Task: estimate the TASK result for Na2GaI3 (Immm) (remark: doubtful).
Answer: CBM effective mass 0.35 m_e

Q: What does DFT (r2SCAN) give for LiAlS2 (I-42d)?
A: The CBM effective mass is 0.43 m_e.

Task: estimate the r2SCAN+D3(BJ)-ATM result for Cs2Li2OIBr (I4mm).
Answer: CBM effective mass 0.62 m_e

Q: What does hybrid DFT (HSE06) give for CaAl2As2 (R-3m)?
A: The CBM effective mass is 0.33 m_e.

Q: What does BEEF-vdW give for Ag2SiSeTe2 (Cmc21)?
A: The CBM effective mass is 0.10 m_e.

Q: What does DFT-LDA give for AgAlSiTe2Se2 (C2)?
A: The CBM effective mass is 0.51 m_e.

Q: What does r2SCAN+D3(BJ) give for TiAs2O6Cl2 (P-3)?
A: The CBM effective mass is 2.62 m_e.

Q: What does DFT-LDA give for ordered Mg0.5Cd0.5O (R3m)?
A: The CBM effective mass is 0.19 m_e.